Calculated properties

## a-InGaZnO4 (low density, 5.53 g/cc), O atom (bonded to 2 In and 1 Zn at 1.93 to 2.11 Å), pristine structure from quench run 3
r2SCAN with semicore states results
remark: such values missed their lab check; a learned potential made the glass
nuclear quadrupole coupling constant C_Q of ¹⁷O: 5.21 MHz

## amorphous Ga2O3 (a-Ga2O3), O atom (bonded to 3 Ga; 2.71 Å from the defect) at interstitial H (charge -1; as H on metal; nearest metals Ga at 1.5 Å, Ga at 2.3 Å, Ga at 3.0 Å, Ga at 3.4 Å and Ga at 3.5 Å)
LAK on r2SCAN geometries results
remark: such values missed their lab check; a learned potential made the glass; usually not the lowest form at this charge; includes a lasting rearrangement of the glass; the sign means little, as η is near 1
nuclear quadrupole coupling constant C_Q of ¹⁷O: -4.41 MHz